Task: estimate the rev-vdW-DF2//r²SCAN+rVV10 result for tetrakis(dimethylamido)hafnium adsorbed on a full inhibitor layer of acetic acid (bound by AcOH + OH* → C2H3O2* + H2O; 5.7 per nm²) on OH-covered wurtzite CoO(0001) (5.7 bridging OH/nm²) as a model for the native oxide on Co (lateral cell area: 1.40 nm²) (remark: not checked against measurements; this method nearly closes the oxide's gap).
Answer: E_ads of the molecule (negative = bound) -0.40 eV